First-principles data

| formula | symmetry | case | method | net moment [μB/atom] |
|---|---|---|---|---|
| C3 Cr2 Ti2 | R3m, rhombohedral | - | PBEsol | 0.03 |
| Cs1 F6 Os1 | R3̄m, rhombohedral | uniaxial strain ∥ [11̄00]: +1% | AM05 | 0.38 |
| Fe2 Ni1 Pb1 | P4/mmm, tetragonal | - | WC | 1.27 |
| Ni2 O8 P1 Sb1 | Imm2, orthorhombic | - | HSE06 | 0.17 |
| Mn3 Si1 | Pm3̄n, cubic | AFM, alternating (111) planes | LDA | 0.00 |
| Fe5 Mn1 Ni1 Pt1 | Amm2, orthorhombic | - | GAM | 2.44 |
| La1 O6 Rh2 | P3̄1m, trigonal | biaxial ε∥ = +2.4%, (101̄0) plane | PBEsol | 0.30 |
| Ge1 Ni2 O4 | Fd3̄m, cubic | - | SCAN | 0.57 |
| Al4 Cr3 Ni1 | P4/mmm, tetragonal | - | r2SCAN | 1.04 |
| Fe5Co2Pt | R3m | +4.5% biaxial strain in the (0001) plane | MVS | 2.39 |
| FeSi-type CrGe | - | uniaxial strain ∥ [111]: +1.5% | r2SCAN | 0.99 |
| Bi2 Mn1 O9 Ta2 | Cmc2₁, orthorhombic | - | PBE+U | 0.00 |